Calculations on CaCu2In9 (space group I41/amd) with r2SCAN yield a calculated band gap of 0.00 eV.
Calculations on C8H16F4O2Te (space group P-1) with HSE06 yield a calculated band gap of 5.82 eV.